Computed values

compound  space group  functional  remark  result
Tl3PaV2Se6  C2/m  r²SCAN+rVV10  -  density of states effective mass for electrons 0.95 m₀; CB effective density of states at 300 K 2.3e+19 cm^-3; energy separation to the next conduction band of the same spin 0.26 eV; effective hole mass 8.2 m₀; valence-band density-of-states effective mass 8.9 m₀; effective density of states in the valence band at 300 K 6.7e+20 cm^-3
SnTa4Se8  P6_3/mmc  DFT (r2SCAN)  -  band center ε_4p − E_F of occupied Se states -3.51 eV
LaMg2AuGa  I4mm  DFT (r2SCAN)  -  density of states at the Fermi level 0.61 per eV per atom
MnAlF5  C2/c  r²SCAN+U  -  first-neighbor distance r(Al–F) 1.77 Å; first-neighbor distance r(Mn–F) 2.03 Å
LaMoPO  P4/nmm  DFT (r2SCAN)  -  elastic stiffness constant C11 171 GPa; elastic stiffness constant C12 132 GPa; elastic stiffness constant C13 68.7 GPa; elastic stiffness constant C33 154 GPa; elastic stiffness constant C44 47.2 GPa; elastic stiffness constant C66 79.8 GPa
Ag2Mg3Cl8  C2/m  r²SCAN shifted to the HSE06 gap  -  absorption threshold for vertical transitions at α = 1 μm⁻¹ 5.18 eV; calculated absorption edge offset above E_g 0.57 eV; absorption threshold for vertical transitions at α = 10 μm⁻¹ 6.28 eV; 589 nm absorption coefficient due to k-conserving transitions 0.00 per μm; limiting efficiency of a 0.5-micrometre-thick solar cell based on the direct absorption spectrum 0.0 %
Mo5CrSi2  P-4m2  DFT (r2SCAN)  -  calculated electronic band gap 0.0 eV
LaAg2Sn2  P4/nmm  DFT (r2SCAN)  -  average La Bader charge 1.55 e; average Ag Bader charge -0.55 e; average Sn Bader charge -0.23 e
C9H11MnN9O2  C2/c  r²SCAN+rVV10 shifted to the HSE06 gap  -  n (λ = 589 nm, E nearly ⊥ ab) 1.65; refractive index at 589 nm for light polarized at 5° to a 1.83; real part of the refractive index for E ∥ b at 589 nm 2.27
MnV4O12  P1  r²SCAN+U  -  CBM effective mass 5.70 m₀
Ti4GaGe7  I-4m2  DFT (r2SCAN)  -  principal component of the electric field gradient at the gallium site -2.79 ×10²¹ V/m²; (V_xx − V_yy)/V_zz at the Ga site 0.00; magnitude of C_Q(Ga) 11.6 MHz; highest NQR transition frequency for Ga 5.78 MHz
hexagonal YbCu5  -  DFT (r2SCAN)  -  N(E_F) including spin-orbit coupling 1.14 per eV per atom
BaZnSi  P6_3/mmc  DFT (r2SCAN)  -  ħω_p (intraband, unscreened) 2.12 eV; minimum unscreened plasma energy over polarizations 1.30 eV; ħω of the lowest plasmon 10.73 eV; solar absorptance of an opaque sample 60 %; daylight transmittance of a 10 nm film 44 %; hyperbolic window width 0.00 eV
W4FeIr5  P4/mmm  DFT (r2SCAN)  metallic, and in good metals electrons carry most of the heat  B/G ratio 1.77; longitudinal acoustic velocity 5.43 km/s; speed of sound (transverse waves) 3.08 km/s; average sound speed v_avg 3.42 km/s; Debye temperature T_D 417 K; minimum lattice contribution to the thermal conductivity 1.1 W/m-K
ScFeGa2  Pnma  DFT (r2SCAN)  -  first-neighbor distance r(Fe–Ga) 2.48 Å; smallest gallium–gallium separation d_min 2.55 Å; first-neighbor distance r(Sc–Ga) 2.82 Å
Ag2GaSnTe4  Fmm2  r²SCAN+rVV10  -  first-neighbor distance r(Ga–Te) 2.62 Å; first-neighbor distance r(Ag–Te) 2.76 Å; first-neighbor distance r(Sn–Te) 2.91 Å